crystal & space group & functional & net magnetization [Bohr magnetons per atom] \\
\hline
NaO2Sb & #12 & r2SCAN meta-GGA & 0.00 \\
HfCl2F2 & P2/c & rev-vdW-DF2 & 0.00 \\
Br5KSn2 & #140 & r2SCAN meta-GGA & 0.00 \\
Ta2Tc3Zr & #123 & r2SCAN meta-GGA & 0.00 \\
B2F2O5Sc2 & #121 & r2SCAN meta-GGA & 0.00 \\
GeI2La2 & #166 & r²SCAN+D4 & 0.00 \\
H2O4RbTa & #31 & r2SCAN meta-GGA & 0.00 \\
1H-AlCaSi & #187 & r²SCAN+rVV10 & 0.00 \\
C2Cs2 & #71 & r²SCAN+rVV10 & 0.00 \\
H3La & #225 & HSE06 hybrid DFT & 0.00 \\
MoO3 & #157 & DFT (PBEsol) & 0.00 \\
CsNa2O4Rb & #164 & r2SCAN meta-GGA & 0.00 \\